DFT results

Task: estimate the DFT-HSE06 result for Au2Rb2SeTe (#38).
Answer: formation energy per atom -0.79 eV atom⁻¹

Q: What does HSE12 give for a (110) film of Zr3Fe2Rh (about 9 Å thick ({110} on the underlying cubic axes))?
A: The total magnetic moment per atom is 0.35 μ_B/atom.